DFT results

underdense amorphous InGaZnO4 of density 4.75 g/cm³, In atom (bonded to 5 O; 3.89 Å from the defect) at an O vacancy holding one H (charge -1; as H on metal; the missing O was bonded to 1 In and 3 Zn; nearest metals Zn at 1.7 Å, In at 2.0 Å, Zn at 2.3 Å, Zn at 3.1 Å and Zn at 3.2 Å) by r²SCAN (remark: not checked against measurements; a learned potential made the glass; it may ionize in a larger cell; metals trap two of the electrons, and in HSE06 such forms are almost never as stable as charge +1; without the cell's charged background, about 0.2 eV higher per unit of positive charge; with the core hole its sign may differ) => initial-state contribution to the In 1s binding energy shift from the average over In atoms in the defect-free film 0.32 eV, initial-state chemical shift of the In 1s XPS binding energy from the same atom's defect-free value 0.17 eV
amorphous In-Ga oxide (In:Ga = 1:1), In atom (bonded to 6 O; 3.22 Å from the defect) at an O vacancy holding two H (charge +2; as one H on metal and a hydroxyl; the missing O was bonded to 1 In and 2 Ga; nearest metals Ga at 1.6 Å, In at 2.1 Å, Ga at 2.7 Å, Ga at 3.0 Å and In at 3.2 Å) by r²SCAN (remark: not checked against measurements; a learned potential made the glass; without the cell's charged background, about 0.2 eV higher per unit of positive charge; with the core hole its sign may differ) => initial-state contribution to the In 1s binding energy shift from the average over In atoms in the defect-free film -0.10 eV, initial-state chemical shift of the In 1s XPS binding energy from the same atom's defect-free value -0.01 eV
a-In-Zn-O (cation ratio In:Zn = 1:2), In atom (with a share of the trapped electrons; neighbours O at 2.17, 2.19, 2.28, 2.28 and 2.41 Å; nearest metal Zn at 2.83 Å; 2.04 Å from the defect) at an O vacancy (charge 0; the missing O was bonded to 2 In and 3 Zn; nearest metals Zn at 2.0 Å, In at 2.0 Å, Zn at 2.1 Å, In at 2.2 Å and Zn at 2.5 Å) by r²SCAN (remark: not checked against measurements; a learned potential made the glass; it may ionize in a larger cell; with the core hole its sign may differ) => initial-state contribution to the In 1s binding energy shift from the average over In atoms in the defect-free film 0.09 eV, initial-state chemical shift of the In 1s XPS binding energy from the same atom's defect-free value 0.47 eV
amorphous indium gallium zinc oxide with an atomic ratio of In:Ga:Zn = 2:1:1, In atom (bonded to 6 O; 3.14 Å from the defect) at interstitial H (charge -1; as H on metal; nearest metals Zn at 1.7 Å, Zn at 1.8 Å, In at 2.1 Å, In at 3.1 Å and In at 3.3 Å) by r²SCAN (remark: not checked against measurements; a learned potential made the glass; usually not the lowest form at this charge; without the cell's charged background, about 0.2 eV higher per unit of positive charge; with the core hole its sign may differ) => initial-state contribution to the In 1s binding energy shift from the average over In atoms in the defect-free film -0.16 eV, initial-state chemical shift of the In 1s XPS binding energy from the same atom's defect-free value 0.14 eV